Simulation summary

RPBE//rev-vdW-DF2 predicts that the reaction Mo(PhEt)* + O* → Mo* + cyclo[C(CH2CH3)(O)CHCHCHCHCH]* on Mo(110) (PhEt: ethylbenzene) (remark: this method puts whole depositions too far uphill) has a ΔE of reaction with adsorbates at infinite separation of 1.74 eV. r2SCAN+rVV10//rev-vdW-DF2 gives H2(ads) + Cl(ads) → HCl(ads) + H(ads) on Al/Ni-terminated NiAl(110) (remark: not checked against measurements) a ΔE of reaction with adsorbates at infinite separation of 0.53 eV. HSE06-D3(BJ)//r2SCAN+rVV10 gives the reaction SiH2Cl* → SiH2* + Cl* (decomposition of an adsorbed fragment; the group's Cl moves to a surface Si atom that is three or more bonds from its site, and its Si atom bonds to a surface Si atom that is two bonds from its site) at the two atoms of one dimer (Si-SiH2Cl and Si-Cl) on otherwise clean silicon (001)-2×1 surface with one phosphorus atom just beneath the site (2.36 nm² surface cell) (remark: not checked against measurements; its electronic state is in doubt) a ΔE to the best-site product found of -0.98 eV. PBE0-D3(BJ) on r2SCAN+rVV10 geometries gives the reaction Al-N + HCl → Al-Cl + H-N of one molecule with one Al-N bond in vitreous AlN (one typical site with d(Al–N) = 1.9 Å, CN(attacked Al) = 4 N, CN(leaving N) = 4 Al, ∠Al–N–Al = 112°, 116° and 121° to this bond) (remark: the same calculation in r2SCAN+rVV10 missed its lab check on reaction energies; a learned potential made the glass; other bonds change too; the search is unsure in glasses with a metal; the molecule falls apart with no barrier; the attacked bond doesn't fully break) an E(product) − E(empty glass) − E(free molecule) of 2.06 eV. optB88-vdW//r2SCAN+rVV10 predicts that the reaction O-H* + MoCl5 → O-MoCl4* + HCl on a-HfO2 with a surface OH coverage of 6.7 per nm² (1.19 nm² supercell) (remark: not checked against measurements; one patch of a glass that a learned potential made) has a reaction energy from the separated reactants to the separated products, with the surface annealed of -2.00 eV. PBE0-D3(BJ) on r2SCAN+rVV10 geometries gives the reaction Si-H + HF → Si-F + H2 of one molecule with one Si-H bond in amorphous H12Si108 (a-Si:H, 10 at.% H) (at one 1.5 Å bond picked for a low product, with the attacked Si bonded to 1 H and 3 Si, and the leaving H to 1 Si) (remark: the same calculation in r2SCAN+rVV10 missed its lab check on reaction energies; a learned potential made the glass; some cells of the glass have a lower form) a reaction energy E_rxn (w.r.t. the isolated molecule and bare glass, by-product outgassed, negative if downhill) of -0.94 eV. rev-vdW-DF2 gives the dissociation of adsorbed CH3 into adsorbed CH2 and H on Rh(111) with 6.0 preadsorbed CH3 per nm² (surface cell area 1.01 nm²) (remark: not checked against measurements; the search may have missed a lower arrangement of the layer) a ΔE of reaction with adsorbates at infinite separation of -0.15 eV. optB88-vdW//rev-vdW-DF2 predicts that the reaction MoI4* + Si* → MoI3* + SiI* on Si-terminated hexagonal MoSi2(10-11) (remark: this method puts whole depositions too far uphill; the surface itself rearranges) has a ΔE of reaction with adsorbates at infinite separation of -0.32 eV. PBE0-D3(BJ) on r2SCAN+rVV10 geometries predicts that the reaction Si-O + NH3 → Si-NH2 + H-O of one molecule with one Si-O bond in vitreous Si2N2O (attack on Si bonded to 3 O and 1 N, cleaving one 1.63 Å bond to O that bridges 2 Si at 122°, site chosen for low TS energy) (remark: the same calculation in r2SCAN+rVV10 missed its lab check on reaction energies; a learned potential made the glass; the attacked bond doesn't fully break) has an E(product) − E(empty glass) − E(free molecule) of -0.03 eV. rev-vdW-DF2 predicts that Cl transfer from adsorbed SiCl2 to the Si/Ti-terminated C54-TiSi2(131) surface (unit cell with a < b < c) to give SiCl* and Cl* (remark: not checked against measurements) has a ΔE of reaction with adsorbates at infinite separation of -0.21 eV. r2SCAN+rVV10 gives the reaction Si(nBu)(OH)3 → C4H11O3Si* + H* (by O-H scission, opening one of the surface's Si-O bonds; Si(nBu)(OH)3 = butyltrihydroxysilane) on methylated a-SiO2 slab modeling SiOCH, bearing 2.8 Si-CH3 groups and 1.4 OH groups per nm² (1.45 nm² supercell) (remark: not checked against measurements; one patch of a glass that a learned potential made; the slab may have a lower form) an E(adsorbed products) − E(separated reactants) of -1.52 eV. rev-vdW-DF2 gives the surface reaction CHCH(O)CHC* + O* ⟶ CCHCH(C)O* + OH* on the Ir(111) slab (remark: not checked against measurements) a ΔE of reaction with adsorbates at infinite separation of 0.27 eV.